- subsurface hydrogen occupying an interstitial position in Al-terminated NiAl(100), hydrogen overlayer of 10.6 atoms/nm² (7 per cell), most loosely bound atom at its most stable interstitial site within a depth of 2.15 Å, others left adsorbed: rev-vdW-DF2 vibrational wavenumber of H in the frozen host (lowest of its three modes) 1003 cm⁻¹, ν$_{mid}$(H) (middle of 3 modes, fixed host) 1149 cm⁻¹, highest of the three H normal-mode frequencies in a rigid host 1305 cm⁻¹
- α-cristobalite SiO2(101) with 4.9 single silanols per nm², C atom (in C10H10LaO3; bonded to H, 2 C and La; C-C 1.41 to 1.42 Å, C-La 2.83 Å; one of 5 alike) of the adsorbed product of the step O-La(C5H5)2* + O3 → O-La(C5H5)(C5H5O3)* (earlier: LaCp3 binds at O-H and loses Cp as CpH), coverage 0.61 per nm²: r2SCAN+rVV10 (remark: the product may have lower forms) bond distance R(C–H) 1.08 Å, z − z(top heavy atom of the adsorbate-free surface) 2.2 Å